DFT results

| Compound | Space group | Method | Remark | ΔE$_f$ [eV atom⁻¹] |
|---|---|---|---|---|
| Cu$_3$AsS$_2$Se$_2$ | #5 | LDA | doubtful: it includes the strain energy of another functional's geometry | -0.2 |
| ordered Ga$_{0.5}$Al$_{0.5}$P$_{0.25}$Sb$_{0.5}$As$_{0.25}$ | #5 | SCAN | doubtful: it includes the strain energy of another functional's geometry | -0.3 |
| NiSnGe | F-43m | r²SCAN | - | -0.1 |
| Cd2SnSe2S2 | Fmm2 | LAK | - | -0.7 |